| compound | symmetry | method | net magnetization [μB/atom] |
|---|---|---|---|
| K2NaVO4 | C2/m | DFT-r2SCAN | 0.00 |
| ScNiSn | #62 | DFT-r2SCAN | 0.00 |